the Σ21 (4-21)[11-2] symmetric tilt grain boundary in fcc Al was studied in r²SCAN (remark: not checked against measurements), where its W_sep (to plain, relaxed crystal faces) equals 1.64 J m-2 and its bulk cleavage energy on the grain boundary planes equals 2.25 J m-2.
(10-14)[1-210] symmetric tilt grain boundary in hcp Re was studied in r²SCAN (remark: not checked against measurements), where its W_sep (to plain, relaxed crystal faces) equals 5.57 J m-2 and its bulk cleavage energy on the grain boundary planes equals 6.96 J m-2.